DFT results

Compound, Space group, System, Method, Remark, Result
amorphous InGaZn4O7 with an amorphous Al2O3 overlayer, -, O atom (bonded to 3 Zn at 1.96 to 2.04 Å and 1 In at 2.14 Å; 2.9 Å from the defect's centre; 2.8 Å into the amorphous InGaZn4O7 from the interface) at an O vacancy with added N (charge 0; spin moment 1 μB; 2.2 Å into the amorphous InGaZn4O7 from the interface) in a stack, PBEsol ΔSCF on HSE06 geometries, atoms' shifts narrowly missed their lab check; one small model of the interface; the mean of any spin-split line, core-level shift (CLS) of O 1s from its mean binding energy inside the pristine (defect-free) amorphous InGaZn4O7 -0.43 eV
β-gallia, C2/m, "C dopant on an O site, on the 4i site with 3 Ga neighbours at a mean 1.87 Å, with the pure elements as reservoirs", HSE, an unsure finite-size correction; not checked against measurements, "formation energy (charge +6, Fermi level at VBM) -4.70 eV"
"Sr-doped t-Hf0.5Zr0.5O2 (P42/nmc) with 3.12% cation substitution, 1.56% charge-compensating and 3.12% uncompensated O vacancies per O site", -, "stress-free, one quasi-random Zr16Hf15SrO61 cell", r2SCAN+rVV10, "the tetragonal cell is distorted, and is tetragonal only on average", mass per unit volume 8.085 g/cm^3; effective phonon frequency of the polar modes 248 cm^-1
CH2NH2* → CH2* + NH2* on aluminum-terminated D0₂₃-phase ZrAl3(110), -, -, rev-vdW-DF2, not checked against measurements, "energy change of the surface reaction, each species adsorbed on its own -1.22 eV"
BAs (boron monoarsenide), F-43m, "substitutional P on the B site at the As-core 90° Shockley partial, Burgers vector 1/6⟨112⟩, line along ⟨110⟩, glide plane (111), core structure: glide set, with the double-period reconstruction, one defect per 13.5 Å of line", r²SCAN, -, shortest interatomic distance from P in the bulk crystal (charge state +2) 2.29 Å; Löwdin partial charge of P in the bulk for the +2 charge state 0.20 e
clean TiN(100) slab, -, "surface Ti atom (bonded to 5 N, and to N of the adsorbate; level with the adsorbate-free surface's top heavy atom; one of 3 alike) beside the adsorbed product of the step ZrCp(NMe2)3 → Zr(C5H5)(NMe2)2* + NMe2*, coverage 0.86 per nm²", PBEsol ΔSCF on r2SCAN+rVV10 geometries, "its lab check passed, but had no case like this; the program warned about the relaxation's electronic state; the product may have lower forms", XPS chemical shift of Ti 2p3/2 from the substrate component 0.07 eV
4H-carborundum, -, "Ga dopant on a Si site neighboring a Cl dopant on a C site, 4H polytype, charge 0, Cs symmetry", RPBE at r2SCAN's lattice, -, "Cl–Si separation averaged over 2 neighbours of the defect's chlorine atom (96-site supercell, single-k-point sampling) 2.276 Å"
monoclinic ZrO2, P21/c, "Ca on Zr's site next to Cl on O's site, charge -1, on the O site with 3 Zr at 2.05 to 2.16 Å, atom: Zr with 6 O at 2.07 to 2.21 Å and 1 Cl at 2.46 Å, 2.5 Å from the defect", HSE06 ΔSCF on r2SCAN geometries, "such values missed their lab check, which had only other elements", Zr 3d core-level binding energy shift from the defect-free crystal -0.23 eV